Computed values

| Compound | Case | Theory | Remark | Result |
|---|---|---|---|---|
| alpha-GaN | point defect Cu<sub>Ga</sub> | DD-RSH-CAM | this method missed its lab check on levels | zero-phonon energy for electron capture at a centre of charge 0 2.51 eV; reorganisation energy λ for electron capture by a centre of charge 0 0.64 eV; mean phonon energy of the q → q − 1 electron-capture transition with q = 0 52 meV; lower bound on the Huang–Rhys factor S for electron capture in charge state 0 12.4; configuration-coordinate crossing-point barrier for electron capture by the 0 charge state 1.35 eV; emission maximum assuming radiative electron capture by a center of charge 0 1.87 eV |
| In-Ga-Zn oxide (amorphous, 1:1:4 metal atomic ratio) | O atom (bonded to 1 Ga and 2 Zn; 2.79 Å from the defect) at interstitial H (charge -1; as H on metal; nearest metals In at 1.8 Å, Ga at 2.4 Å, Zn at 2.6 Å, Zn at 2.7 Å and Ga at 3.3 Å) | HSE06 on r2SCAN geometries | such values missed their lab check; a learned potential made the glass; usually not the lowest form at this charge | electric quadrupole coupling constant C_Q of the O-17 nucleus 4.85 MHz |
| amorphous SiO2 with 4.1 OH per nm² | reaction O-H* + Ru(dmbd)(CO)3 → O-Ru(CO)3(dmbd·H)* (Ru(dmbd)(CO)3 = tricarbonyl(2,3-dimethylbutadiene)ruthenium) at a full inhibitor layer of trimethoxy(propyl)silane (bound by Si(nPr)(OMe)3 + H* → SiC5H13O2* + CH4O; 2.8 per nm²), less one molecule per cell,, 1.45 nm² cell, gas at 10 Pa | transition-state theory on HSE06-D3(BJ)//r2SCAN+rVV10 | not checked against measurements; an unconfirmed saddle; one patch of a glass that a learned potential made; the slab has a lower form; with estimated vibrations | log10 k<sub>fwd</sub> (k<sub>fwd</sub> in s⁻¹, adsorbed reactant) at 250 °C -9.5 |
| bare amorphous InGaZnO4 | surface Zn atom (bonded to 3 O, and to C of the adsorbate; 1.7 Å below the adsorbate-free surface's top heavy atom) beside reacted MgCp2 (split into C5H5Mg (on O and Zn) and C5H5 (on In)), coverage 0.86 per nm² | r2SCAN+rVV10 | one small patch, and a learned potential made the glass; other products may be lower | minimum Zn–O bond length 1.94 Å; max. Zn-O bond distance 2.04 Å; Zn–C bond length to the adsorbate 2.15 Å |